{"formula": "gaseous ScCl3", "case": "10 Pa in 100 Pa of N2", "xc": "r2SCAN-D4//PBE0-D3(BJ)", "remark": "not checked against measurements", "log₁₀ of the equilibrium monomer fraction on a formula-unit basis at 100 °C": -7.5, "log₁₀ of the equilibrium monomer fraction on a formula-unit basis at 200 °C": -4.5, "log₁₀ of the equilibrium monomer fraction on a formula-unit basis at 300 °C": -2.6, "log₁₀ of the equilibrium monomer fraction on a formula-unit basis at 400 °C": -1.2}
{"formula": "single Mo vacancy in amorphous MoN", "case": "average over sites", "xc": "RPBE on r2SCAN geometries", "remark": "not checked against measurements; a learned potential made the glass; sites were chosen for an easy hop of the host's atom", "jump barrier of a neighbouring Mo atom into the vacant site [eV]": 1.25}